r2SCAN+U run on O24P6VW3 (space group P1) finished: bulk modulus K = 60 GPa
DFT-r2SCAN run on Ca2Ga3Ru2 (space group C2/m) finished: bulk modulus K = 77 GPa
r2SCAN+rVV10 run on GeNiSe3 (space group C2/m) finished: bulk modulus K = 28 GPa
DFT-r2SCAN run on AuCo3N (space group Pm-3m) finished: bulk modulus K = 212 GPa